First-principles data

According to RPBE at r²SCAN's lattice, Cl_O in bixbyite In2O3 (Ia-3) (charge state +1, C1 symmetry) has a mean distance from Cl to 2 In neighbours (for the defect's Cl) of 2.449 Å.